{"formula": "rock-salt PbS", "xc": "LDA", "modulus of rigidity (Hill average) [GPa]": 34.65, "polycrystalline Young's modulus (Hill) [GPa]": 88.07, "elastic modulus C11 [GPa]": 163.6, "elastic modulus C12 [GPa]": 14.32, "elastic modulus C44 [GPa]": 19.54, "VRH Poisson's ratio": 0.271, "measured": "shear modulus = 32.6 GPa (galena), Young's modulus = 68.95 GPa (polycrystal, PECS sintered, resonant ultrasound spectroscopy), C11 = 127 GPa (rock salt, 300 K), C12 = 29.8 GPa (cubic), C44 = 25 GPa (galena, single crystal, 298 K), Poisson's ratio = 0.28 (300 K, ultrasonic pulse-echo)"}
{"formula": "Ga3Al3N2As4", "sg": "P3m1", "xc": "MACE-MPA-0 (machine-learned potential)", "modulus of rigidity (Hill average) [GPa]": 27.25, "polycrystalline Young's modulus (Hill) [GPa]": 72.97, "elastic modulus C11 [GPa]": 97.91, "elastic modulus C12 [GPa]": 57.81, "elastic modulus C13 [GPa]": 57.57, "elastic modulus C33 [GPa]": 149.3}
{"formula": "LiSbTe2", "sg": "R-3m", "xc": "PBE+D3", "modulus of rigidity (Hill average) [GPa]": 23.15, "polycrystalline Young's modulus (Hill) [GPa]": 57.61, "elastic modulus C11 [GPa]": 74.86, "elastic modulus C12 [GPa]": 21.20, "elastic modulus C13 [GPa]": 22.22}
{"formula": "KCl", "xc": "GGA-PBE", "modulus of rigidity (Hill average) [GPa]": 9.25, "polycrystalline Young's modulus (Hill) [GPa]": 23.38, "elastic modulus C11 [GPa]": 36.74, "elastic modulus C12 [GPa]": 6.34, "elastic modulus C44 [GPa]": 6.56, "measured": "shear modulus = 9.9 GPa (single crystal, geometric mean [C44(C11-C12)/2]^1/2 from single-crystal stiffnesses), Young's modulus = 24 GPa (single crystal, 298 K, forged), C11 = 40.3 GPa (300 K), C12 = 7.25 GPa (rocksalt), C44 = 6.27 GPa (sylvite, single crystal, 298 K)"}
{"formula": "tetragonal TlSe", "sg": "I4/mcm", "xc": "r²SCAN", "modulus of rigidity (Hill average) [GPa]": 13.08, "polycrystalline Young's modulus (Hill) [GPa]": 33.77, "elastic modulus C11 [GPa]": 41.07, "elastic modulus C12 [GPa]": 16.94, "elastic modulus C13 [GPa]": 15.45}
{"formula": "Al₂GaCaAs", "sg": "P3m1", "xc": "PET-OMAD-S (machine-learned potential)", "modulus of rigidity (Hill average) [GPa]": 24.07, "polycrystalline Young's modulus (Hill) [GPa]": 62.87, "elastic modulus C11 [GPa]": 94.19, "elastic modulus C12 [GPa]": 43.30, "elastic modulus C13 [GPa]": 35.23, "elastic modulus C33 [GPa]": 74.58}
{"formula": "InAl5P6", "sg": "Pmm2", "xc": "PET-MAD-S 1.6 (machine-learned potential)", "modulus of rigidity (Hill average) [GPa]": 43.75, "polycrystalline Young's modulus (Hill) [GPa]": 110.3, "VRH Poisson's ratio": 0.261, "Vickers hardness (empirical model) [GPa]": 6.606, "longitudinal acoustic velocity (polycrystalline average) [km/s]": 6.915, "transverse elastic wave velocity in the polycrystal [km/s]": 3.933}
{"formula": "PbTiO2Te", "sg": "P4/mmm", "xc": "GGA-PBE", "remark": "doubtful", "modulus of rigidity (Hill average) [GPa]": 35.28, "polycrystalline Young's modulus (Hill) [GPa]": 93.12, "elastic modulus C11 [GPa]": 178.3, "elastic modulus C12 [GPa]": 155.1, "elastic modulus C13 [GPa]": 14.12, "elastic modulus C33 [GPa]": 124.0}
{"formula": "Mg₂PCl", "sg": "R3m", "xc": "GGA-PBE", "modulus of rigidity (Hill average) [GPa]": 11.28, "polycrystalline Young's modulus (Hill) [GPa]": 29.70, "elastic modulus C11 [GPa]": 69.27, "elastic modulus C12 [GPa]": 39.83, "elastic modulus C13 [GPa]": 12.98}
{"formula": "tetragonal gamma-AlLiO₂", "xc": "r²SCAN", "modulus of rigidity (Hill average) [GPa]": 54.68, "polycrystalline Young's modulus (Hill) [GPa]": 138.9, "elastic modulus C11 [GPa]": 145.9, "elastic modulus C12 [GPa]": 74.43, "elastic modulus C13 [GPa]": 72.23}
{"formula": "SnSiO₄", "sg": "P2₁", "xc": "MACE-MPA-0 (machine-learned potential)", "modulus of rigidity (Hill average) [GPa]": 29.36, "polycrystalline Young's modulus (Hill) [GPa]": 67.19, "VRH Poisson's ratio": 0.144, "longitudinal acoustic velocity (polycrystalline average) [km/s]": 4.364, "transverse elastic wave velocity in the polycrystal [km/s]": 2.814, "Debye temperature from elastic wave velocities [K]": 367.0}
{"formula": "Cr₂CaSrO₄", "sg": "I4/mmm", "xc": "SevenNet-0 (machine-learned potential)", "remark": "not the ground state", "modulus of rigidity (Hill average) [GPa]": 50.38, "polycrystalline Young's modulus (Hill) [GPa]": 127.8, "elastic modulus C11 [GPa]": 250.7, "elastic modulus C12 [GPa]": 82.20, "elastic modulus C13 [GPa]": 26.65, "elastic modulus C33 [GPa]": 124.8}
{"formula": "Mg3Ge2O7", "sg": "Cmc21", "xc": "MACE-MPA-0 (machine-learned potential)", "modulus of rigidity (Hill average) [GPa]": 91.38, "polycrystalline Young's modulus (Hill) [GPa]": 231.6, "VRH Poisson's ratio": 0.267, "longitudinal acoustic velocity (polycrystalline average) [km/s]": 7.884, "transverse elastic wave velocity in the polycrystal [km/s]": 4.442, "Debye temperature from elastic wave velocities [K]": 686.0}
{"formula": "CuLiF₂", "sg": "P4/mmm", "xc": "SevenNet-0 (machine-learned potential)", "remark": "doubtful: it relaxed to a cell whose proportions differ from the given one's by over 8%", "modulus of rigidity (Hill average) [GPa]": 14.43, "polycrystalline Young's modulus (Hill) [GPa]": 40.61, "elastic modulus C11 [GPa]": 90.59, "elastic modulus C12 [GPa]": 72.22, "elastic modulus C13 [GPa]": 59.78, "elastic modulus C33 [GPa]": 94.84}
{"formula": "TaTiBa₂O₆", "sg": "P4/mmm", "xc": "SevenNet-l3i5 (machine-learned potential)", "modulus of rigidity (Hill average) [GPa]": 88.54, "polycrystalline Young's modulus (Hill) [GPa]": 222.6, "elastic modulus C11 [GPa]": 297.7, "elastic modulus C12 [GPa]": 99.74, "elastic modulus C13 [GPa]": 87.94, "elastic modulus C33 [GPa]": 238.7}
{"formula": "Hg₆S₃Se₂Te", "sg": "P3m1", "xc": "Stillinger-Weber (force field)", "modulus of rigidity (Hill average) [GPa]": 18.97, "polycrystalline Young's modulus (Hill) [GPa]": 51.15, "elastic modulus C11 [GPa]": 81.90, "elastic modulus C12 [GPa]": 43.47, "elastic modulus C13 [GPa]": 41.61, "elastic modulus C33 [GPa]": 89.82}